Calculated properties

Formula, Space group, System, Functional, Remark, Conduction-band effective mass [mₑ], observed
alpha-Na2MoO4, -, -, PBEsol, doubtful, 4.25, -
TiSnSi2O8, C2, -, LDA, "doubtful: the cells may differ in a second way, such as a distortion that only some of them made, so their differences needn't come from the stated change", 0.98, -
RbLiMgF4, P4/mmm, under 2 GPa, r2SCAN, -, 0.58, -
K3MoBr6, Fm-3m, -, LAK, doubtful: the result may have an error that comes from the set-up or the analysis, 1.01, -
TiSiO4, F222, -, r2SCAN, doubtful, 2.13, -
Ga6AsN5, P31m, +1.6% isotropic strain within the (0001) plane, PBE, -, 0.10, -
CdZn3S2Se2, Cmm2, -, PBE, -, 0.12, -
Hf3TiS8, Pmm2, -, PBE, doubtful, 2.18, -
delafossite CuInO2, -, -, PBE+D3(BJ), -, 0.48, -
WO3, Pm-3m, -, r2SCAN, doubtful, 0.26, "WO3 (P21/c): electron mass 0.9 m_e (298 K, approximate value)"
MgZnSnSiO6, R3, -, PBE, -, 0.31, -
YIn2Al2N5, Cm, uniaxial strain ε = -2% along [010], RPBE, -, 0.23, -